Calculated properties

With HSEsol, we obtain for Cs8Sm8Ge7SiSe32 in P1 an E_f of -1.35 eV/atom.
With the study of doping limits (r2SCAN+rVV10, against HSE06's band edges), we obtain for Ba₂Sr₂As₂O in I4/mmm a depth of the n-type pinning level below the bottom of the conduction band of -1.06 eV, a p-type doping limit relative to the valence band maximum of -0.54 eV and a min(n-type doping limit below CBM, p-type doping limit above VBM) of -1.06 eV.